Calculated properties

- MoN3Y(001) surface (C2/c), top layer N, then 2 N: r2SCAN out-of-plane displacement of outer nitrogen atoms (positive away from the slab centre) -0.25 Å
- O6PdPt2Zn(010) surface (Cmmm), top layer a half-occupied layer of ZnPd, then 2 O: r2SCAN out-of-plane displacement of outer zinc atoms (positive away from the slab centre) -0.72 Å, out-of-plane displacement of outer palladium atoms (positive away from the slab centre) -0.10 Å
- Ba2CaH6O16P4(011) surface (P2_1/c), top layer H (out of BaHO2), then BaO2 (out of BaHO2) and HO: r2SCAN out-of-plane displacement of outer hydrogen atoms (positive away from the slab centre) 0.02 Å
- CuScSnSeS2 (Cmcm), (010) surface, ending in Sn over 2 S: r2SCAN out-of-plane displacement of outer tin atoms (positive away from the slab centre) -0.39 Å